Simulation summary

Ta4PbC2PS2 (space group P-6m2) was studied in r²SCAN, where its cell volume per atom equals 16.4 Å3/atom.
Within r²SCAN, Ac$_7$Ca$_{14}$P$_6$NI$_{28}$ (space group P1) is found to have a mass per unit volume of 4.44 g cm⁻³, a formation energy ΔE$_{cp}$ relative to the most competing phases of 59 meV/atom and a cohesive energy of the solid of 3.81 eV atom⁻¹.
Within r²SCAN, Re$_3$Si$_4$Te$_3$ (space group Im$\bar{3}$m) is found to have a high-frequency dielectric constant ε$_∞$ (r2SCAN) of 22.41.
Within r²SCAN, Ba18Y11RhMo6O54 (space group P-1) is found to have a mass per unit volume of 6.07 g cm⁻³, a formation energy ΔE$_{cp}$ relative to the most competing phases of 6 meV/atom and a cohesive energy of the solid of 6.16 eV atom⁻¹.
Within r²SCAN, Ru$_4$Ti$_4$Cu$_6$LaO$_{24}$ (space group Pmm2) is found to have an elastic shear modulus of 100 GPa and a Young modulus of 262 GPa.
Within r²SCAN, the (11$\bar{1}$) CaB$_3$N surface (space group P2$_1$/c) is found to have a surface energy σ of 1.38 J/m^2.
Pt$_5$NiVTa (space group P4/mmm) was studied in r²SCAN, where its magnetic moment per atom equals 0.26 Bohr magnetons per atom.
Within r²SCAN, Bi$_3$Ba$_7$NaSe$_3$ (space group R3) is found to have a cell volume per atom of 39.1 Å3/atom.
the (0001) TiMg$_2$B$_4$ surface (space group R$\bar{3}$m) (slab: large) was studied in RPBE, where its DFT (RPBE) adsorption energy for Cl* equals -1.78 eV, its DFT-RPBE OH adsorption energy equals -1.73 eV and its Cl adsorption energy minus OH adsorption energy (RPBE) equals -0.05 eV.
Within r²SCAN, the (021) ThB$_4$O$_8$ surface (space group C2/m) is found to have an IP of 7.15 eV.
the (110) Al$_{12}$Cd$_4$Mg$_{13}$ surface (space group I$\bar{4}$3m) was studied in GGA-PBEsol, where its work function Φ equals 3.83 eV.
Within HSE, Bi$_2$Cs$_4$O$_5$ (space group P2$_1$/m) is found to have a computed band gap of 3.26 eV.